| Crystal | Space group | System | Theory | Result |
|---|---|---|---|---|
| thallium vanadium fluoride TlVF3 | P6_3/mmc | - | r2SCAN | ρ_calc 6.39 g/cc; energy of cohesion 4.43 eV atom⁻¹ |
| cobalt nickel germanide CoNi2Ge2 | C2/m | - | r2SCAN | ρ_calc 8.61 g/cc; decomposition energy (negative if stable) 26 meV per atom; energy of cohesion 4.54 eV atom⁻¹; electronic DOS g(EF) 0.42 per eV per atom |
| molybdenum arsenide Mo3As5 | Cm | - | r2SCAN+rVV10 | ρ_calc 7.94 g/cc; decomposition energy (negative if stable) 84 meV per atom; energy of cohesion 4.39 eV atom⁻¹; electronic DOS g(EF) 0.28 per eV per atom |
| magnesium gold sulfide MgAu2S2 | I-42d | - | r2SCAN+rVV10 | ρ_calc 7.10 g/cc; decomposition energy (negative if stable) 121 meV per atom; energy of cohesion 3.71 eV atom⁻¹ |
| Hg3AsSe4I | P6_3mc | - | r2SCAN+rVV10 | ρ_calc 7.16 g/cc; decomposition energy (negative if stable) -8 meV per atom; energy of cohesion 2.20 eV atom⁻¹ |
| platinum gold iridium oxide Pt2Au2IrO5 | Pmn2_1 | - | r2SCAN | ρ_calc 13.97 g/cc; decomposition energy (negative if stable) 79 meV per atom; energy of cohesion 4.45 eV atom⁻¹; electronic DOS g(EF) 0.34 per eV per atom |
| strontium nickel oxide Sr15Ni5O24 | Pmmm | - | r2SCAN | ρ_calc 5.36 g/cc; decomposition energy (negative if stable) 28 meV per atom; energy of cohesion 5.10 eV atom⁻¹; electronic DOS g(EF) 0.12 per eV per atom |
| CrNaP2S6 | Fdd2 | - | r2SCAN | ρ_calc 2.32 g/cc; energy of cohesion 3.64 eV atom⁻¹ |
| WMo2N3 | P-31m | - | r2SCAN | ρ_calc 10.47 g/cc; decomposition energy (negative if stable) 116 meV per atom; energy of cohesion 6.02 eV atom⁻¹; electronic DOS g(EF) 0.12 per eV per atom |
| cobalt zinc boride CoZnB | P2_1/m | - | r2SCAN | ρ_calc 7.49 g/cc; decomposition energy (negative if stable) 28 meV per atom; energy of cohesion 4.29 eV atom⁻¹; electronic DOS g(EF) 0.21 per eV per atom |
| MnFeB2 | I41md | - | PBEsol | ρ_calc 6.92 g/cc; decomposition energy (negative if stable) 7 meV per atom; electronic DOS g(EF) 0.49 per eV per atom |
| BaB5O7N | P21 | - | r2SCAN | ρ_calc 4.51 g/cc; decomposition energy (negative if stable) 50 meV per atom; energy of cohesion 6.63 eV atom⁻¹ |
| zinc platinum oxide ZnPtO2 | P-6m2 | - | r2SCAN | ρ_calc 10.75 g/cc; decomposition energy (negative if stable) 233 meV per atom; energy of cohesion 4.06 eV atom⁻¹; electronic DOS g(EF) 0.56 per eV per atom |
| zinc iron oxide Zn3FeO4 | P1 | - | r2SCAN+U | ρ_calc 5.49 g/cc; decomposition energy (negative if stable) 26 meV per atom; electronic DOS g(EF) 0.03 per eV per atom |
| ordered W0.5Mo0.5 | Cmmm | - | r2SCAN | ρ_calc 14.72 g/cc; decomposition energy (negative if stable) 7 meV per atom; energy of cohesion 6.80 eV atom⁻¹; electronic DOS g(EF) 0.46 per eV per atom |
| titanium ruthenium phosphide TiRu2P3 | C2/m | - | r2SCAN+rVV10 | ρ_calc 6.54 g/cc; decomposition energy (negative if stable) 190 meV per atom; energy of cohesion 5.55 eV atom⁻¹; electronic DOS g(EF) 0.47 per eV per atom |
| strontium scandium antimonide Sr3Sc3Sb4 | C2/m | - | r2SCAN | ρ_calc 4.72 g/cc; decomposition energy (negative if stable) 51 meV per atom; energy of cohesion 3.85 eV atom⁻¹; electronic DOS g(EF) 0.17 per eV per atom |
| WO7N2 | P-42_1m | - | r2SCAN+rVV10 | ρ_calc 3.67 g/cc; decomposition energy (negative if stable) 72 meV per atom; energy of cohesion 4.79 eV atom⁻¹ |
| manganese scandium nitride MnSc2N3 | C2/m | - | r2SCAN | ρ_calc 4.80 g/cc; decomposition energy (negative if stable) 42 meV per atom; energy of cohesion 5.88 eV atom⁻¹ |
| La2Fe3Sn5 | C2/m | - | r2SCAN | ρ_calc 7.58 g/cc; decomposition energy (negative if stable) 185 meV per atom; energy of cohesion 4.08 eV atom⁻¹; electronic DOS g(EF) 0.43 per eV per atom |
| ruthenium phosphide Ru3P4 | Pm | - | r2SCAN+rVV10 | ρ_calc 7.19 g/cc; decomposition energy (negative if stable) 54 meV per atom; energy of cohesion 5.51 eV atom⁻¹; electronic DOS g(EF) 0.29 per eV per atom |
| erbium magnesium scandium oxide ErMg2ScO5 | Pbam | nonmagnetic calculation | r2SCAN+U | ρ_calc 5.77 g/cc |
| molybdenum iridium germanide Mo4Ir5Ge | Pmma | - | r2SCAN | ρ_calc 16.08 g/cc; decomposition energy (negative if stable) 78 meV per atom; energy of cohesion 6.47 eV atom⁻¹; electronic DOS g(EF) 0.54 per eV per atom |
| cesium titanium telluride CsTi3Te3 | P6_3/m | - | r2SCAN | ρ_calc 4.87 g/cc; decomposition energy (negative if stable) -38 meV per atom; energy of cohesion 4.02 eV atom⁻¹; electronic DOS g(EF) 0.31 per eV per atom |